Simulation summary

formula; symmetry; case; theory; remark; result
Ga₂Y; P6/mmm; biaxial ε∥ = -1.5%, (112̄0) plane; GGA-PBEsol; doubtful: the average over energy may be far from the value at the Fermi level itself, and can even change the other way; N(E) within ~0.2 eV of EF 0.425 states/eV per atom
TaZrC₂; P4/mmm; -; GGA-PBE; -; "N(E) within ~0.2 eV of EF 0.286 states/eV per atom; ⟨vF⟩ 7.432 10⁵ m/s"
ordered W₀.₆Mo₀.₄; R3̄m; -; GGA-PBE; -; N(E) within ~0.2 eV of EF 0.490 states/eV per atom
Al₃Ti; Cmmm; at the lattice parameters of CuAl₃; WC; -; "N(E) within ~0.2 eV of EF 0.515 states/eV per atom; ⟨vF⟩ 4.754 10⁵ m/s"